D022 titanium trialuminide, (112) surface / DFT-r2SCAN (remark: on (112), next to Ti) / ΔE‡_diss(H2O*, r²SCAN): 0.64 eV / energy of the H2O dissociation transition state with the r2SCAN functional: -0.077 eV
YZr5 (P-62m, #189), (10-10) surface / DFT-r2SCAN (remark: on the Zr side of (10−10), next to Zr) / ΔE‡_diss(H2O*, r²SCAN): 0.32 eV / r²SCAN co-adsorption energy of adjacent H2O fragments: -2.79 eV / energy of the H2O dissociation transition state with the r2SCAN functional: -0.729 eV
Cr3Si-type triniobium aluminide, (100) surface / DFT-r2SCAN (remark: on the Nb2Al side of (100), next to Nb) / ΔE‡_diss(H2O*, r²SCAN): 0.28 eV / energy of the H2O dissociation transition state with the r2SCAN functional: -0.617 eV
Ti2BeSi2 (P4/mbm), (201) surface / DFT-r2SCAN (remark: on (201), O next to Ti, H to Si and Ti) / ΔE‡_diss(H2O*, r²SCAN): 0.58 eV / energy of the H2O dissociation transition state with the r2SCAN functional: -0.387 eV
Hf4ZrN4 (I4/m), (001) surface / DFT-r2SCAN (remark: on (001), nearest to Hf) / ΔE‡_diss(H2O*, r²SCAN): 0.21 eV / energy of the H2O dissociation transition state with the r2SCAN functional: -0.609 eV
Th3IrTe2 (C2/m, #12), (10-1) surface / DFT-r2SCAN (remark: on (10−1), O next to Th, H to Ir and Th) / ΔE‡_diss(H2O*, r²SCAN): 0.09 eV / r²SCAN co-adsorption energy of adjacent H2O fragments: -2.82 eV / energy of the H2O dissociation transition state with the r2SCAN functional: -0.941 eV
ScHf2N3 (P-3m1, #164), (10-12) surface / DFT-r2SCAN (remark: on (10−12), nearest to N and Sc) / ΔE‡_diss(H2O*, r²SCAN): 0.21 eV / r²SCAN co-adsorption energy of adjacent H2O fragments: -0.78 eV / energy of the H2O dissociation transition state with the r2SCAN functional: -0.482 eV
MnRuAs2 (P21/m, #11), (10-1) surface / DFT-r2SCAN (remark: on (10−1), O next to Mn, H to As) / ΔE‡_diss(H2O*, r²SCAN): 0.69 eV / energy of the H2O dissociation transition state with the r2SCAN functional: -0.039 eV
CaCu5-type LaCu5 (P6/mmm, #191), (10-10) surface / DFT-r2SCAN (remark: on the LaCu side of (10−10), O next to La, H to Cu and La) / ΔE‡_diss(H2O*, r²SCAN): 0.06 eV / r²SCAN co-adsorption energy of adjacent H2O fragments: -3.02 eV / energy of the H2O dissociation transition state with the r2SCAN functional: -0.831 eV
tantalum monoboride (TaB) (Cmcm, #63), (111) surface / DFT-r2SCAN (remark: on (111), O next to Ta, H to B and Ta) / ΔE‡_diss(H2O*, r²SCAN): 0.42 eV / r²SCAN co-adsorption energy of adjacent H2O fragments: -1.98 eV / energy of the H2O dissociation transition state with the r2SCAN functional: -0.637 eV
LuNi5 (P6/mmm, #191), (0001) surface / DFT-r2SCAN (remark: on the LuNi2 side of (0001), next to Lu and Ni) / ΔE‡_diss(H2O*, r²SCAN): 0.40 eV / energy of the H2O dissociation transition state with the r2SCAN functional: -0.442 eV / r²SCAN co-adsorption energy of adjacent H2O fragments: -2.52 eV
Pd5AuIn3 (P63/mcm), (10-10) surface / DFT-r2SCAN (remark: on the Pd side of (10−10), O next to In, H to Pd) / ΔE‡_diss(H2O*, r²SCAN): 0.97 eV / E_a(H2O(g) dissociative adsorption, r2SCAN): 0.60 eV / energy of the H2O dissociation transition state with the r2SCAN functional: 0.596 eV